Computed values

monoclinic zirconium dioxide, Ru_Zr, spin-polarized, total moment 0 μB at charge state -2 and 1 μB at charge state -3; HISS (remark: a lower electronic state was found; one charge is never the lowest (negative U); one vibration describes it poorly; the host also self-traps holes; from an extrapolated curve; such barriers missed their lab check, and real ones can be far lower); Marcus-theory energy barrier to hole capture, initial charge -3 1.22 eV
clean Rh(111), reaction AlHMe2 → AlMe2* + H* (dissociative adsorption), 0.99 nm² supercell; rev-vdW-DF2//r2SCAN+rVV10 (remark: not checked against measurements; its electronic state is in doubt; r2SCAN+rVV10's magnetism here may be an artefact); ΔE_rxn from the separated reactants to the product, at the most favourable site found -3.09 eV
monoclinic gallium(III) oxide, N_i, spin state with total moment 1 μB for defect charge 0 and 0 μB for defect charge -1, metastable form of the defect at charge -1; HSE06; generalized coordinate change ΔQ, charge states 0/-1 3.24 amu^½ Å; maximum displacement of any atom between the q = 0 and q = -1 geometries 0.42 angstrom
amorphous InGaZnO4 (cooled at 270 K/ps), O atom (bonded to 2 In, 1 Ga and 1 Zn; 3.49 Å from the defect) at interstitial H (charge +1; as a hydroxyl; nearest metals Ga at 2.4 Å, In at 2.6 Å, In at 2.8 Å, Zn at 2.9 Å and Ga at 3.1 Å); r²SCAN (remark: not checked against measurements; a learned potential made the glass; without the cell's charged background, about 0.2 eV higher per unit of positive charge; with the core hole its sign may differ); initial-state ΔBE(O 1s) vs. the O mean in the defect-free film 0.27 eV; O 1s binding energy shift in the initial-state approximation, relative to the same atom without the defect 0.12 eV